Within r²SCAN, Sr6TeS4Se (C2/m) (at 0.5 GPa) is found to have a hole mass (harmonic mean over directions) of 0.541 m_e.
Ca1 In2 O4 (R-3m, No. 166) was studied in SCAN+rVV10, where its hole mass (harmonic mean over directions) equals 1.884 m_e.
Pb2Mg3S4Se (R3m) was studied in PBEsol, where its hole mass (harmonic mean over directions) equals 1.948 m_e.
Within LAK, Ca3 O6 S1 (R-3, No. 148) (remark: doubtful) is found to have a hole mass (harmonic mean over directions) of 2.484 m_e.
Within TM, ZrPt2Se6 (C2/m) is found to have a hole mass (harmonic mean over directions) of 0.521 m_e.
Within TM, ordered W0.5Mo0.5O2 (Amm2, No. 38) is found to have a hole mass (harmonic mean over directions) of 0.480 m_e.
Ba1 O6 Sb1 Sc1 Sr1 (R3, No. 146) was studied in AK13 (remark: doubtful), where its hole mass (harmonic mean over directions) equals 1.695 m_e.
S2 Sn1 Zn1 (P63mc, No. 186) was studied in rev-vdW-DF2, where its hole mass (harmonic mean over directions) equals 0.634 m_e.